Calculated properties

| formula | system | theory | remark | NQCC C_Q for Ga-71 [MHz] |
|---|---|---|---|---|
| amorphous InGaZnO4 (cooled at 270 K/ps) | Ga atom (bonded to 4 O at 1.80 to 1.89 Å) (the lower in coupling of 2 such), defect-free, quenched sample 8 | r2SCAN with semicore states | such values missed their lab check; a learned potential made the glass | -21.3 |